Calculated properties

| Compound | Space group | System | Method | Result |
|---|---|---|---|---|
| L12 AuCu3 | Pm-3m | - | r2SCAN+D3(BJ) | density of states within about 0.4 eV of the Fermi level 0.279 states/eV per atom |
| monoclinic Ba$_{2}$VS$_{4}$ | #11 | point defect $\mathrm{In_{V}}$, 1 of 4 replaced | DFT-r2SCAN | density of states within about 0.4 eV of the Fermi level 0.273 states/eV per atom; spin polarisation near the Fermi level 59.09 %; net spin moment of the cell 2 μB; largest spin moment on one atom 0.867 μB |
| RhAl5 | I4/mcm | Ag substituting for Rh, 25% Ag | HISS | density of states within about 0.4 eV of the Fermi level 0.215 states/eV per atom |
| tetragonal LaRhPtAl$_{2}$ | #129 | - | MS-B86bl | density of states within about 0.4 eV of the Fermi level 0.562 states/eV per atom |
| tetragonal La$_{2}$Co$_{3}$NiSi$_{4}$ | #115 | point defect $\mathrm{V_{Co}}^{×}$ (site 3 of 3), supercell of 30 atoms | DFT-HSE06 | density of states within about 0.4 eV of the Fermi level 0.379 states/eV per atom; spin polarisation near the Fermi level 11.65 %; net spin moment of the cell 11.99 μB; largest spin moment on one atom 1.641 μB |
| hexagonal Zr$_{3}$AlN$_{2}$ | #194 | - | DFT-r2SCAN | density of states within about 0.4 eV of the Fermi level 0.413 states/eV per atom |
| trigonal FeCo$_{2}$ | #164 | point defect $\mathrm{Cu_{Fe}}$, 1 of 12 replaced | DFT-PBEsol | density of states within about 0.4 eV of the Fermi level 1.056 states/eV per atom; spin polarisation near the Fermi level -67.57 %; net spin moment of the cell 70.59 μB; largest spin moment on one atom 2.697 μB |
| cubic Hf$_{4}$BN$_{3}$ | #221 | - | SG4 | density of states within about 0.4 eV of the Fermi level 0.270 states/eV per atom |
| Ta3WCo8 | P3m1 | Ti substituting for Ta (next to 12 Co, 1 Ta and 3 W), 1 in 9 | DFT-PBEsol | density of states within about 0.4 eV of the Fermi level 1.454 states/eV per atom |
| trigonal In$_{4}$Ga$_{2}$N$_{3}$As$_{3}$ | #156 | - | HISS | density of states within about 0.4 eV of the Fermi level 0.082 states/eV per atom |
| tetragonal YCu$_{4}$ | #139 | point defect $\mathrm{Lu_{Y}}$, 25% Lu doping | DFT (LDA) | density of states within about 0.4 eV of the Fermi level 0.443 states/eV per atom |
| Ba3Hg10In | C2/m | Au substituting for Hg (10-fold site), 1 in 20 | DFT-HSE06 | density of states within about 0.4 eV of the Fermi level 0.441 states/eV per atom |